Calculated properties

Crystal & Space group & System & Theory & Remark & Specific surface energy [J/m²] \\
\hline
Ag₂S₃(100) surface & Fdd2 & 6.0 Å thick film & LDA & doubtful: it includes the strain energy of another functional's geometry & 0.50 \\
InSeO₃F(001) surface & P-1 & 6.5 Å thick film & WC & doubtful: it includes the strain energy of another functional's geometry & 0.39 \\
Al₃BN₂P₂(11-20) surface & P3m1 & 8.2 Å thick film & PET-MAD-S 1.6 (machine-learned potential) & - & 0.71 \\
Sr₂Pt₂Pd₂P₃(100) surface & I-4m2 & 6.3 Å thick film & GGA-PBEsol & - & 1.26 \\
Mn2CuAs2O8 & P-1 & (001) surface, 12.3 Å film & PET-OMat-S (machine-learned potential) & - & 0.33 \\
SrGaP(010) surface & Pnma & 9.1 Å thick film & GGA-PBEsol & - & 0.86 \\
perovskite-type cadmium metagermanate(001) surface & - & 10.5 Å thick film & HSEsol+SOC & doubtful: it includes the strain energy of another functional's geometry & 1.13 \\
HfVO₄(001) surface & P2₁/c & 4.9 Å thick film & GGA-PBEsol & - & 1.08 \\
Zr5RuFe4 & P4/mmm & (110) surface, 4.5 Å film & MACE-MPA-0 (machine-learned potential) & - & 1.71 \\
Nb₄Sn₃(101) surface & I4/mmm & 7.0 Å thick film & rev-vdW-DF2 & doubtful: it includes the strain energy of another functional's geometry & 1.73 \\
Zn₃S₂Te(11-20) surface & P3m1 & 5.9 Å thick film & GGA-PBEsol & - & 0.37 \\
SrAg₂Al₂(100) surface & I4/mmm & 8.7 Å thick film & HSE & doubtful: it includes the strain energy of another functional's geometry & 0.90 \\
Ta2AuAl & P4/mmm & (110) surface, 8.1 Å film & LDA & doubtful: it includes the strain energy of another functional's geometry & 2.42 \\
TaTi₂SiC₄(11-20) surface & P3m1 & 6.5 Å thick film & MACE-MPA-0 (machine-learned potential) & - & 1.84 \\
ZnGaAsS(11-20) surface & R3m & 9.8 Å thick film & PET-OMAD-S (machine-learned potential) & - & 0.55 \\
Ga₃Al₂P₂Sb₃(11-20) surface & R3m & 6.2 Å thick film & HSE & doubtful: it includes the strain energy of another functional's geometry & 0.61 \\
HfV6Sn6 & P6/mmm & (10-11) surface, 12.4 Å film & PET-MAD-S 1.6 (machine-learned potential) & - & 1.55 \\
Ta₂W₃Mo₄(11-20) surface & P-3m1 & 6.7 Å thick film & GGA-PBEsol & - & 3.39 \\
Cu5In & P-62m & (10-10) surface, 7.9 Å film & MACE-MPA-0 (machine-learned potential) & - & 1.37 \\
dibarium germanate(001) surface & I4/mmm & 12.9 Å thick film & rigid-ion Morse (force field) & - & 0.64 \\
HfZr₅Ru₄(110) surface & P4/mmm & 4.6 Å thick film & optB88-vdW & doubtful: it includes the strain energy of another functional's geometry & 1.93 \\
Hf₂Te₃(100) surface & P2₁/m & 13.9 Å thick film & HSE & doubtful: it includes the strain energy of another functional's geometry & 0.53 \\
Hf₃N₂(10-11) surface & R-3c & 6.8 Å thick film & r²SCAN & - & 2.48 \\
Pt₄B(0001) surface & R-3m & 10.5 Å thick film & r²SCAN & - & 1.35 \\
Mn₂Au₃Al(110) surface & P4mm & 4.8 Å thick film & MACE-MPA-0 (machine-learned potential) & - & 0.74 \\
VIr₃In₂(110) surface & P4/mmm & 8.2 Å thick film & SevenNet-0 (machine-learned potential) & - & 1.25 \\
CsNaTe(100) surface & P4/nmm & 7.9 Å thick film & GGA-PBEsol & - & 0.30 \\
Zr2GaC & R-3m & (11-20) surface, 8.2 Å film & PET-OMAD-S (machine-learned potential) & - & 2.26 \\
NiAs-type aluminum monophosphide(11-20) surface & - & 5.4 Å thick film & SevenNet-0 (machine-learned potential) & - & 0.73 \\
Sc₄Rh₂AuCu(10-10) surface & R-3m & 6.6 Å thick film & PET-MAD-S 1.6 (machine-learned potential) & - & 1.63 \\
CdHgSeTe(11-20) surface & R3m & 4.5 Å thick film & PET-MAD-S 1.6 (machine-learned potential) & - & 0.20 \\
IrBiS(100) surface & Pca2₁ & 6.1 Å thick film & HISS+SOC & doubtful: it includes the strain energy of another functional's geometry & 0.98 \\